ScGa3Al2 (P4/mmm) | r²SCAN | computed energy gap 0.00 eV
Sn2GeO6 (P42/mnm) | HSE06 | computed energy gap 2.98 eV
tetragonal Ba4GeTe2 (I-42d, #122) | HSE06 | computed energy gap 1.02 eV
YPaO4 (I41/amd) | HSE06 | computed energy gap 4.49 eV